Computed values

vdW-DF-cx gives YZrO2 (P4/mmm) a formation energy from the elements of -2.82 eV per atom.
DFT-HSE06 predicts that wurtzite magnesium telluride (-2% uniaxial strain along [11-20]) (remark: without LO-TO splitting) has a top zone-centre optical mode of 267 cm⁻¹.
vdW-DF-C09 gives chalcopyrite silver aluminum disulfide (+2% uniaxial strain along [001]) an E(ε) − E(0) of 0.663 meV atom⁻¹ and a uniaxial stress (tension positive) of 0.523 GPa.
DFT-HSE06 gives Au3VSe4 (No. 215) (+1.5% biaxial strain in the (110) plane) a calculated E_gap of 1.16 eV.
OFR2 predicts that Mg2VO4 (No. 12) has a V/N of 11.3 Å³ per atom.
DFT-PBEsol predicts that Sc2InY2N5 (No. 107) has a formation energy from the elements of -1.46 eV per atom.
DFT-HSE06 gives In3AlN3As (No. 8) a ρ_calc of 6.139 g cm⁻³, an average nearest-neighbor distance ⟨dNN⟩ of 2.071 Å, a cell length a of 7.372 Å, a unit-cell parameter b of 7.223 Å, a unit cell dimension c of 6.060 Å and a β angle of the conventional unit cell of 125.0 °.
SCAN predicts that In3PSb2 (P3m1) has a D(E) averaged from about 0.2 eV below to about 0.2 eV above EF of 0.046 states/eV per atom.
DFT-HSE06 gives C15b Laves phase MgSnCu4 a V/N of 14.7 Å³ per atom.
MACE-MPA-0 (machine-learned potential) predicts that Cd5Mg3Se4Te4 (No. 160) has a C44 of 11.08 GPa, a VRH Poisson's ratio of 0.342, a polycrystalline longitudinal elastic wave velocity vl of 3.445 km s⁻¹, a transverse elastic wave velocity in the polycrystal of 1.689 km s⁻¹ and a ΘD (elastic) of 177.1 K.
r2SCAN+D3(BJ)-ATM gives LuCuO2 (No. 166) (+2% biaxial strain in the (10-10) plane) a V/N of 14.7 Å³ per atom.
DFT-r2SCAN predicts that trigonal barium silicide (at 6 GPa) has a D(E) averaged from about 0.2 eV below to about 0.2 eV above EF of 0.352 states/eV per atom, an average Fermi velocity of 6.007 10⁵ m/s, a ħω_p (directional average) of 4.206 eV, an ab-plane unscreened plasma frequency of 4.545 eV, an ωp ∥ c of 3.428 eV and a directionally averaged resistivity–mean free path product of 20.07 10⁻¹⁶ Ω m².
TM predicts that KTaF6 (potassium hexafluorotantalate(V)) (No. 225) has a V/N of 23.2 Å³ per atom.
r2SCAN+SOC predicts that Pt (platinum) (No. 225) has a D(E) averaged from about 0.2 eV below to about 0.2 eV above EF of 1.585 states/eV per atom, an average Fermi velocity of 4.112 10⁵ m/s, a ħω_p (directional average) of 7.570 eV and a directionally averaged resistivity–mean free path product of 4.351 10⁻¹⁶ Ω m². Measurements on Pt (Fm-3m) find a plasma energy of 5.1 eV.
DFT-PBEsol gives KNa4CuO2Se (No. 123) a V/N of 20.6 Å³ per atom.
MACE-MPA-0 (machine-learned potential) gives CuAg2SnTe4 (I-42m) a formation energy from the elements of -0.15 eV per atom.
DFT-PBEsol predicts that LaYTa2O8 (No. 3) (+2.4% biaxial strain in the (001) plane) has an E(ε) − E(0) of 10.34 meV atom⁻¹ and a mean biaxial stress (tension positive) of 5.120 GPa.
DFT-PBEsol predicts that HfNiCuAl (No. 216) has a frequency of the lowest Γ-point optical mode (negative values denote imaginary frequencies) of 129.9 cm⁻¹.
DFT-PBEsol predicts that MgY3N (Pm-3m) (-1.5% biaxial strain in the (001) plane) has an E(ε) − E(0) of 5.149 meV atom⁻¹ and a mean biaxial stress (tension positive) of -2.522 GPa.
r2SCAN+rVV10 gives Ca2Au2SeTeF2 (P4mm) a V/N of 19.1 Å³ per atom.
ωB97X gives GaSiS (No. 166) a calculated E_gap of 6.34 eV.
r2SCAN0+SOC predicts that Y2LuAlO6 (No. 148) (+1% biaxial strain in the (10-10) plane) has a calculated lowest direct bandgap of 7.009 eV.
rev-vdW-DF2 gives HgPb3STe3 (No. 160) a V/N of 41.6 Å³ per atom.
EAM (force field) predicts that Co3Pt6NiPd2 (No. 2) has a bulk elastic modulus of 253 GPa.